Calculated properties

- CaHfTi₂O₇ in P1̄, no. 2, N_O, Wyck. 2i, x/a = 0.07, y/b = 0.22, z/c = 0.79: DD-RSH-CAM (remark: further charges may be stable) transition level above valence band (+3/+1) 2.62 eV, transition level below conduction band (+3/+1) 3.24 eV, transition level above valence band (+1/-1) 2.75 eV, transition level below conduction band (+1/-1) 3.11 eV
- Ga₂GeTe in I4̄2d, no. 122, Ni_Ga: r2SCAN+rVV10 with HSE06 band edges unpaired electrons (charge 0) 1, unpaired electrons (charge -1) 2, unpaired electrons (charge -2) 1